{"compound": "gas-phase bond fission of SnF2Br yielding SnFBr + F", "method": "r²SCAN-D4//ωB97X-D3(BJ)", "remark": "not checked against measurements", "bond dissociation energy at 0 K [eV]": 3.01}
{"compound": "gas-phase bond fission of RuOBr4 yielding RuOBr3 + Br", "method": "CCSD(T)//ωB97X-D3(BJ)", "remark": "not checked against measurements; some of this molecule's thresholds have a large triples correction", "bond dissociation energy at 0 K [eV]": 1.22}
{"compound": "the gas-phase dissociation RhOCl → RhCl + O", "method": "ωB97M-V//ωB97X-D3(BJ)", "remark": "not checked against measurements; unsure, as CCSD(T) disagrees", "bond dissociation energy at 0 K [eV]": 3.53}
{"compound": "the gas-phase dissociation MnMe(CO)4 → MnMe(CO)3 + CO", "method": "PBE0-D3(BJ)//ωB97X-D3(BJ)", "remark": "not checked against measurements; a ground state's spin is unsure", "bond dissociation energy at 0 K [eV]": 1.48}
{"compound": "the gas-phase dissociation AuMe3(PMe3) → AuMe2(PMe3) + CH3", "method": "B2GP-PLYP-D3(BJ)//ωB97X-D3(BJ)", "remark": "not checked against measurements", "bond dissociation energy at 0 K [eV]": 2.44}
{"compound": "the gas-phase dissociation Hf(SiMe3)Cl3 → Hf(SiMe3)Cl2 + Cl", "method": "r²SCAN-D4//ωB97X-D3(BJ)", "remark": "not checked against measurements", "bond dissociation energy at 0 K [eV]": 5.57}
{"compound": "dissociation of gaseous (InCl3)2 into its monomers", "method": "r²SCAN-D4//ωB97X-D3(BJ)", "remark": "not checked against measurements", "bond dissociation energy at 0 K [eV]": 1.32}
{"compound": "gas-phase bond fission of CrO2Cl(NH2) yielding CrO2(NH2) + Cl", "method": "B2GP-PLYP-D3(BJ)//ωB97X-D3(BJ)", "remark": "not checked against measurements; the double hybrid and the other functionals disagree; spin-contaminated", "bond dissociation energy at 0 K [eV]": 5.49}
{"compound": "the gas-phase dissociation InMe2(OH) → InMe(OH) + CH3", "method": "ωB97M-V//ωB97X-D3(BJ)", "remark": "not checked against measurements", "bond dissociation energy at 0 K [eV]": 2.67}
{"compound": "gas-phase dissociation NbO(OMe)2 → NbO(OMe) + OCH3", "method": "ωB97M-V//ωB97X-D3(BJ)", "remark": "not checked against measurements", "bond dissociation energy at 0 K [eV]": 4.85}
{"compound": "gas-phase dissociation CH2FCF2 → CH2=CF2 + F", "system": "parent molecule: 1,1,2-trifluoroethyl radical", "method": "ωB97M-V//ωB97X-D3(BJ)", "remark": "not checked against measurements", "bond dissociation energy at 0 K [eV]": 1.96}
{"compound": "gas-phase bond fission of CrO2H2 yielding Cr(O)H2 + O", "method": "CCSD(T)//ωB97X-D3(BJ)", "remark": "not checked against measurements; some of this molecule's thresholds have a large triples correction; spin-contaminated", "bond dissociation energy at 0 K [eV]": 5.37}
{"compound": "the gas-phase dissociation SnHMe3 → SnHMe2 + CH3", "method": "CCSD(T)//ωB97X-D3(BJ)", "remark": "not checked against measurements", "bond dissociation energy at 0 K [eV]": 2.98}
{"compound": "gas-phase bond fission of WSF yielding WS + F", "method": "r²SCAN-D4//ωB97X-D3(BJ)", "remark": "not checked against measurements; a ground state's spin is unsure", "bond dissociation energy at 0 K [eV]": 6.47}
{"compound": "the gas-phase dissociation Hf(MeCp)Me → HfMe + MeCp", "method": "ωB97M-V//ωB97X-D3(BJ)", "remark": "not checked against measurements; spin-contaminated", "bond dissociation energy at 0 K [eV]": 4.30}
{"compound": "gas-phase dissociation Ta(NEt)Br3 → Ta(NEt)Br2 + Br", "method": "ωB97M-V//ωB97X-D3(BJ)", "remark": "not checked against measurements", "bond dissociation energy at 0 K [eV]": 4.12}
{"compound": "gas-phase dissociation TaF5(NHMe2) → TaF4(NHMe2) + F", "method": "r²SCAN-D4//ωB97X-D3(BJ)", "remark": "not checked against measurements", "bond dissociation energy at 0 K [eV]": 6.41}
{"compound": "the gas-phase dissociation InMe(vinyl) → InMe + C2H3", "method": "ωB97M-V//ωB97X-D3(BJ)", "remark": "not checked against measurements", "bond dissociation energy at 0 K [eV]": 1.46}
{"compound": "the gas-phase dissociation SiCl3(OAc) → SiCl3 + OAc", "method": "r²SCAN-D4//ωB97X-D3(BJ)", "remark": "not checked against measurements", "bond dissociation energy at 0 K [eV]": 4.47}
{"compound": "gas-phase dissociation StBu → (CH3)2CS + CH3", "system": "parent molecule: tert-butanethiyl radical", "method": "CCSD(T)//ωB97X-D3(BJ)", "remark": "not checked against measurements", "bond dissociation energy at 0 K [eV]": 1.35}
{"compound": "gas-phase dissociation GaH3(thf) → GaH2(thf) + H", "system": "thf: tetrahydrofuran", "method": "r²SCAN-D4//ωB97X-D3(BJ)", "remark": "not checked against measurements", "bond dissociation energy at 0 K [eV]": 3.43}
{"compound": "gas-phase bond fission of MoO2Cl(NH2) yielding MoOCl(NH2) + O", "method": "r²SCAN-D4//ωB97X-D3(BJ)", "remark": "not checked against measurements; a ground state's spin is unsure", "bond dissociation energy at 0 K [eV]": 6.77}
{"compound": "the gas-phase dissociation TiF2(OH)2 → TiF(OH)2 + F", "method": "CCSD(T)//ωB97X-D3(BJ)", "remark": "not checked against measurements", "bond dissociation energy at 0 K [eV]": 5.79}
{"compound": "the gas-phase dissociation FeCp → Fe + Cp", "method": "B2GP-PLYP-D3(BJ)//ωB97X-D3(BJ)", "remark": "not checked against measurements; a ground state's spin is unsure", "bond dissociation energy at 0 K [eV]": 2.45}
{"compound": "gas-phase bond fission of CrO2Br yielding CrO2 + Br", "method": "B2GP-PLYP-D3(BJ)//ωB97X-D3(BJ)", "remark": "not checked against measurements; spin-contaminated", "bond dissociation energy at 0 K [eV]": 3.51}
{"compound": "the gas-phase dissociation SnMe2I → SnMeI + CH3", "method": "r²SCAN-D4//ωB97X-D3(BJ)", "remark": "not checked against measurements", "bond dissociation energy at 0 K [eV]": 1.34}
{"compound": "gas-phase dissociation Ti(OMe)2 → Ti(OMe) + OCH3", "method": "PBE0-D3(BJ)//ωB97X-D3(BJ)", "remark": "not checked against measurements; a ground state's spin is unsure", "bond dissociation energy at 0 K [eV]": 4.77}
{"compound": "gas-phase bond fission of SnF2Cl2 yielding SnFCl2 + F", "method": "B2GP-PLYP-D3(BJ)//ωB97X-D3(BJ)", "remark": "not checked against measurements", "bond dissociation energy at 0 K [eV]": 4.54}
{"compound": "the gas-phase dissociation B(OH2) → B + H2O", "method": "PBE0-D3(BJ)//ωB97X-D3(BJ)", "remark": "not checked against measurements; the neutral has a lower form", "bond dissociation energy at 0 K [eV]": 0.36}
{"compound": "gas-phase bond fission of SiBr2 yielding SiBr + Br", "method": "B2GP-PLYP-D3(BJ)//ωB97X-D3(BJ)", "remark": "not checked against measurements", "bond dissociation energy at 0 K [eV]": 3.65}
{"compound": "the gas-phase dissociation Ag(CNMe) → Ag + CNMe", "system": "CNMe: methyl isocyanide", "method": "ωB97M-V//ωB97X-D3(BJ)", "remark": "not checked against measurements", "bond dissociation energy at 0 K [eV]": 0.24}
{"compound": "gas-phase bond fission of WHCl3 yielding WCl3 + H", "method": "CCSD(T)//ωB97X-D3(BJ)", "remark": "not checked against measurements", "bond dissociation energy at 0 K [eV]": 2.80}